DFT results

Y3In2N5 (R-3m) | DFT-PBEsol | atomic volume 13.6 Å^3/atom
V2Ti3ZrN6 (Pmm2), +0.8% biaxial strain in the (001) plane | GFN1-xTB (tight binding) | atomic volume 8.8 Å^3/atom
Sn2GeSi (R3m) | PET-OMat-S (machine-learned potential) | atomic volume 29.0 Å^3/atom
MnPtSi (F-43m) | DFT-PBEsol | atomic volume 15.7 Å^3/atom
Ga2InBN4 (P3m1) | GFN1-xTB (tight binding) | atomic volume 12.0 Å^3/atom
PbAs2O6 (P-31m) | PET-OMat-S (machine-learned potential) | atomic volume 13.3 Å^3/atom
Ga3InSb4 (Pmm2) | PET-OMAD-S (machine-learned potential) | atomic volume 30.0 Å^3/atom
CuAl2-type RhZr2, -2.25% biaxial strain in the (001) plane | PET-OMat-S (machine-learned potential) | atomic volume 19.9 Å^3/atom